DFT results

CaCoGe in P4/nmm, at 6 GPa by rMS-RPBEl → calculated E_gap 0.00 eV